Computed values

Calculations on the band of the O-H stretch of OH bonded to Si (one mode per cell) at the reacting site before the step O-SiMe3* + SiH2Cl2 → O-SiH2Cl* + SiMe3Cl (earlier: SiMe3(NMe2) binds at O-H and loses NMe2 as HNMe2) on SiO2(101) (α-cristobalite, 4.9 single silanols/nm²) (1.6 nm² surface cell) with rev-vdW-DF2 yield a mean length of the stretching bonds of 0.974 Å.